PBEsol+DMFT at 600 K run on Fe4CdMgO8 (space group #160), double counting: following, bands: pbesol, kelvin: 600 finished: relative contribution of one type of magnetic ion to the states at the poorer band edge (DMFT) = 43 %
PBEsol+DMFT at 600 K run on Co7O2(AsO6)(AsO4) (space group Imma) finished: relative contribution of one type of magnetic ion to the states at the poorer band edge (DMFT) = 0.00 %